Calculated properties

a short-circuited Cu(001)/PbTiO3(001)/Cu(001) capacitor with a tetragonal P4mm film (single-domain slab of 16 cation layers, bottom plane TiO2, top plane PbO, fcc Cu constrained to the slab's in-plane lattice, abrupt contacts, initially downward polarization spontaneously reversed to upward) was studied in r2SCAN+rVV10 (remark: not checked against measurements; the electrode is strained by up to 8.7%; a band edge is near the Fermi level in r2SCAN+rVV10, so carriers may spill into the film), where its zero-field out-of-plane polarisation of the structure at the centre of the film equals 80.3 μC/cm2 and its electric displacement at the centre of the film equals 79.0 μC/cm2.
Within r2SCAN+rVV10, the ligand transfer F* + Sn(acac)2 → acac* + SnF(acac), which hands acac to a top Al atom (originally bonded to 2 O and 2 F) on fluorinated (0001)-oriented alpha-phase Al2O3, fluorine areal density 10.2×10¹⁴ cm⁻² (1.37 nm² supercell) (remark: this method missed its lab check on barriers; a lower path may exist; the saddle covers only part of the step; the saddle may be that of another motion; the starting site has a lower form) is found to have an activation energy from the adsorbed state of 0.16 eV, a transition state energy with respect to the separated reactants of -0.39 eV and a barrier for the reverse step, starting from the adsorbed products of 2.07 eV.